First-principles data

formula  symmetry  theory  remark  net spin moment [μ_B/atom]
Zn3Be2S5  P2_1  HSE06  -  0.0
KNaTlBi  P4/nmm  r²SCAN  -  0.0
SbAsTe3  Pnma  r2SCAN+rVV10  -  0.0
Tb3HfS6  P2_1/m  r2SCAN+rVV10  4f moments left out  0.0
manganese sulphate (MnSO4)  Cmcm  r2SCAN+U  -  0.0
MoAlB MAB phase  -  r²SCAN  -  0.0
Ta3Co2Ni4Zn3  P-3m1  r²SCAN  -  0.0
NbGaSi  Cmcm  r²SCAN  -  0.0
TaOBr2  Pmmn  vdW-DF-cx  -  0.0
Ca3LaTi4N8  Cmm2  r²SCAN  -  0.0
elemental bismuth (Bi)  C2/m  r2SCAN+rVV10  -  0.0
Ti3O4  C2/m  r2SCAN+U  -  0.0